[AM05] TaMoRh8 in Cmmm, No. 65 (remark: doubtful: it includes the strain energy of another functional's geometry): enthalpy of mixing ΔH_mix from the I4/mmm end members MoRh4 and TaRh4 = -10.93 meV atom⁻¹